Calculated properties

DFT-r2SCAN run on NbN [Fm-3m], dilute O solute on N's site finished: enthalpy of solution at saturation = 0.52 eV, volume change = 3.1 Å³ per solute atom
DFT-r2SCAN run on Pd2Fe [I4/mmm, No. 139], Ta at infinite dilution (remark: it replaces Fe) finished: enthalpy of solution at saturation = 0.61 eV, volume change = 4.8 Å³ per solute atom, magnetic moment of the solute atom = -0.3 μB
DFT-r2SCAN run on Cu3AsS4 [P-43m, No. 215], Si at infinite dilution (remark: it replaces As) finished: enthalpy of solution at saturation = -0.21 eV, volume change = -7.1 Å³ per solute atom
DFT-r2SCAN run on TiAl3 [I4/mmm], dilute Nb solute (remark: it replaces Ti) finished: enthalpy of solution at saturation = 0.03 eV, volume change = 0.5 Å³ per solute atom
DFT-r2SCAN run on Ca2Zn15Ga2 [R-3m], dilute Nb solute (remark: it replaces Ga) finished: enthalpy of solution at saturation = 1.45 eV, volume change = 4.6 Å³ per solute atom
DFT-r2SCAN run on Nb3Si2 [P4/mbm, No. 127], Au at infinite dilution (remark: it replaces Nb) finished: enthalpy of solution at saturation = -0.04 eV, volume change = -1.4 Å³ per solute atom
DFT-r2SCAN run on L10 iron palladium, Ta at infinite dilution (remark: it replaces Fe) finished: enthalpy of solution at saturation = 0.87 eV, volume change = 4.9 Å³ per solute atom, magnetic moment of the solute atom = -0.4 μB
DFT-r2SCAN run on orthorhombic copper germanium selenide, Ga at infinite dilution (remark: it replaces Ge) finished: enthalpy of solution at saturation = 0.00 eV, volume change = -2.7 Å³ per solute atom